First-principles data

transition-state theory on rev-vdW-DF2//r²SCAN+rVV10 predicts that the reaction [C5H7O2]* + Ru(EtCp)2 → EtCp* + [C5H7O2]Ru(EtCp)* (Ru(EtCp)2 = bis(ethylcyclopentadienyl)ruthenium) at a full inhibitor layer of acetylacetone (enol) (bound by Hacac + OH* → C5H7O2* + H2O; 3.3 per nm²), less one molecule per cell, on OH-terminated amorphous HfO2 (6.7 OH nm⁻²) (1.19 nm² cell, gas at 10 Pa) (remark: not checked against measurements; crowded by its periodic images; from a constrained structure, not a true saddle; one patch of a glass that a learned potential made; with estimated vibrations) has a lg(k/s⁻¹) for the reaction starting from the adsorbed state, 250 °C of -35.7. HSEsol predicts that the Ag_Si defect in quartz (O2Si) (P3221) (in its lowest form at each charge) (remark: not checked against measurements) has a relaxation volume in charge state -2 with the Fermi level at the valence band maximum of 21.8 Å^3 and a defect relaxation volume in charge state -2 at EF = E_CBM of -11.5 Å^3. r²SCAN ΔSCF gives the nearest metal to an H on metal at an O vacancy holding one H (charge +1) in amorphous InGaZnO4 (remark: not checked against measurements; a learned potential made the glass; without the cell's charged background, about 0.2 eV higher per unit of positive charge; some sites aren't minima in HSE06; some sites include a lasting rearrangement of the glass) a minimum Zn 2p core-level binding-energy shift over 17 Zn sites (relative to the Zn mean in the defect-free film) of -0.23 eV, a Zn 2p BE shift vs. the defect-free film's Zn mean (highest of 17 sites occupied by Zn) of 1.11 eV, a Zn 2p XPS binding energy shift from the zinc average of the defect-free film, mean of the 12 sites coordinated to 3 O and 1 H of 0.36 eV and a Zn 2p XPS binding energy shift from the zinc average of the defect-free film, mean of the 4 sites coordinated to 4 O and 1 H of 0.13 eV. HSE06-D3(BJ)//r²SCAN+rVV10 with a ωB97M-V cluster correction gives the etch step (*Si)GeI3 + HCl(g) → *SiH + GeI3Cl(g) (HCl breaking the last Ge-Si back bond) on Si(111), with one H on each top Si atom (1.15 nm² cell) (remark: r2SCAN+rVV10 missed its lab check on barriers; a lower path may exist) an activation barrier relative to the adsorbed state of 2.85 eV, a transition-state energy relative to the separated reactants of 2.61 eV, a reverse activation energy from the adsorbed products of 2.61 eV and a max_(i<j) (Ej − Ei) along the reaction path, including desorption of 2.85 eV. PBEsol predicts that diffusion of the Nb_Al-V_Al complex in face-centered cubic Al (path: the lowest for long-range travel) (remark: this method missed its lab check) has a lowest principal value of the elastic dipole difference, saddle point minus orientation-averaged ground state (positive = expansive) of -4.0 eV, an intermediate principal value of the saddle-point elastic dipole tensor relative to the orientation-averaged ground state (positive = expansive) of -1.8 eV and a ΔP_max, largest principal elastic dipole of the transition state after subtracting the orientation-averaged ground-state dipole (positive for dilatation of the crystal) of 6.6 eV. TASK gives a Si dangling bond (backed by three C) with N in place of the Si near the interface of Al2O3 on 4H-SiC(0001) (0.9 Å into the 4H-SiC from interface 1, the Si face, (0001), of 4H-SiC against Al2O3) (remark: one site in one model; one charge is only metastable; the same calculation in HSE06 missed its lab check) a thermodynamic charge-state transition energy (+2/+1) measured from the valence band top of 4H-SiC of -0.46 eV. vdW-DF2 gives CF3COOH adsorbed on bare Ru(0001) (coverage 0.99 per nm², intact) (remark: the same calculation in r2SCAN+rVV10 missed its lab check) an adsorption energy (negative if bound) of -0.60 eV. r²SCAN+rVV10 gives tetragonal (P42/nmc) Hf0.5Zr0.5O2 with Ce on 12.5% of the cation sites (clamped to the polar phase's (111) plane at +2% biaxial strain, in its own lowest orientation, one quasi-random Hf14Zr14Ce4O64 cell) (remark: not checked against measurements; the tetragonal cell is distorted, and is tetragonal only on average) an ε∞ (mean) of 5.16. PBEsol gives the Au_Ti defect in C54 Si2Ti (Fddd) (remark: not checked against measurements) a ΔEf at a hydrostatic volume change ΔV/V0 = -1.5% of 43 meV, a ΔEf at a hydrostatic volume change ΔV/V0 = +1.5% of -44 meV, a ΔEf at -2% biaxial strain in the (001) plane of 27 meV, a ΔEf at +2% biaxial strain in the (001) plane of -141 meV, a change in defect formation energy at -1% strain under uniaxial stress along [100] of -11 meV and a change in defect formation energy at +1% strain under uniaxial stress along [100] of 0 meV. transition-state theory on r²SCAN+rVV10 predicts that MoO2Br2 adsorbed on a full inhibitor layer of acetylacetone (enol) (bound by Hacac + NH2* → C5H7O2* + NH3; 3.4 per nm²) on amorphous Si3N4 with 4.3 NH2 and 4.3 NH per nm² (1.16 nm² cell) (remark: not checked against measurements; one patch of a glass that a learned potential made; the slab has a lower form; with estimated vibrations) has a molecular desorption activation energy from the local Arrhenius slope at 400 °C of 0.96 eV, a log10 of the pre-exponential factor for molecular desorption in s⁻¹ at 400 °C of 17.2, a log10 of the rate coefficient for molecular desorption in s⁻¹ at 250 °C of 7.9, a log10 of the rate coefficient for molecular desorption in s⁻¹ at 400 °C of 10.0 and a log10 of the rate coefficient for molecular desorption in s⁻¹ at 550 °C of 11.3. RPBE + dilute-defect thermodynamics predicts that Zr2Si (I4/mcm) (0.2 at.% excess Zr) (remark: the same calculation in r2SCAN missed its lab check on diffusion in compounds; a lower path may exist) has an in-plane (⟂ c) effective diffusion activation energy at 300 °C, Si vacancy mechanism, including formation and migration terms of 5.53 eV, a total effective activation energy Q for diffusion perpendicular to the c axis by the Si antisite/vacancy defect pair at 300 °C, sum of formation and migration terms of 11.29 eV, a total effective activation energy Q for diffusion perpendicular to the c axis by the Zr antisite/vacancy defect pair at 300 °C, sum of formation and migration terms of 4.84 eV, a total effective activation energy for diffusion perpendicular to the c axis by vacancy pairs (divacancies) at 300 °C, formation plus migration of 5.73 eV, an Ea,eff(Si_i, basal, 300 °C), formation + migration of 7.11 eV and an Ea,eff(Zr_i, basal, 300 °C), formation + migration of 5.26 eV.